DFT (r2SCAN) predicts that an O atom (bonded to 2 In, 1 Ga and 1 Zn; 3.55 Å from the defect) at an O vacancy holding one H (charge -1; as H on metal; the missing O was bonded to 2 In and 2 Ga; nearest metals In at 1.5 Å, Zn at 1.7 Å, In at 2.3 Å, Ga at 2.8 Å and Ga at 3.7 Å) in amorphous multicomponent oxide with In, Ga and Zn cations in a mole ratio of 4:2:3 (remark: not checked against measurements; a learned potential made the glass; metals trap two of the electrons, and in HSE06 such forms are almost never as stable as charge +1; without the cell's charged background, about 0.2 eV higher per unit of positive charge; with the core hole its sign may differ) has an O 1s BE shift (initial state only) vs. mean O BE of the defect-free film of 0.00 eV and an initial-state ΔBE(O 1s) vs. the same atom without the defect of -0.11 eV. r²SCAN on r²SCAN+rVV10 geometries predicts that a surface W atom (bonded to 10 W, and to O of the adsorbate; level with the adsorbate-free surface's top heavy atom; one of 6 alike) beside reacted RuO4 (split into Ru (on W) and 4 × O (on W)) on adsorbate-free W (110) facet (at a coverage of 0.88/nm²) (remark: other products may be lower) has an atoms-in-molecules (AIM) charge on W in the ground state of 0.34 e, a Bader charge on core-ionised W, counting the hole's positive charge of -0.22 e and a range (max − min) of W 4f7/2 shifts over like atoms in the initial-state approximation of 0.30 eV.